{"compound": "orthorhombic CsAuSeS", "space_group": "Pmc2_1, No. 26", "system": "m/n superlattice, m = 2, n = 2", "method": "hybrid DFT (HSE06)", "calculated electronic band gap [eV]": 2.0}
{"compound": "orthorhombic Ir2GaGe", "space_group": "Pmc2_1, No. 26", "system": "m/n superlattice, m = 1, n = 1", "method": "PET-OMat-S (machine-learned potential)", "ΔHf [eV per atom]": -0.3}
{"compound": "tetragonal CeZrS4", "space_group": "P4/mmm, No. 123", "system": "m/n superlattice, m = 1, n = 1", "method": "LAK", "lowest photon energy hν with α ≥ 10 μm⁻¹ [eV]": 1.471, "reflectivity R(λ = 589 nm) [%]": 37.47, "n at 589 nm": 3.286, "absorption index k at 589 nm": 1.627, "n at 193 nm": 2.105, "absorption index k at 193 nm": 1.305}
{"compound": "Pb2HfZrO6", "space_group": "Amm2", "system": "2 + 2 superlattice", "method": "vdW-DF-C09", "effective mass of electrons [m0]": 0.34}
{"compound": "monoclinic InSeH", "space_group": "Pm, No. 6", "method": "PET-OMAD-S+D3(BJ) (machine-learned potential)", "remark": "doubtful: it relaxed to a cell whose proportions differ from the given one's by over 8%", "cell volume per atom [A^3/atom]": 22}
{"compound": "hexagonal Hf2AgN", "space_group": "P6_3/mmc, No. 194", "method": "DFT (r2SCAN)", "ΔHf [eV per atom]": -0.9}
{"compound": "hexagonal Ba2Co3Rh3Pb4", "space_group": "P6/mmm, No. 191", "system": "m/n superlattice, m = 2, n = 2", "method": "DFT (PBEsol)", "net magnetic moment μ [μ_B/atom]": 0.1}
{"compound": "orthorhombic SrCaNi2Sn2Ge4", "space_group": "Amm2, No. 38", "system": "m/n superlattice, m = 1, n = 1", "method": "DFT (PBEsol)", "calculated electronic band gap [eV]": 0.0}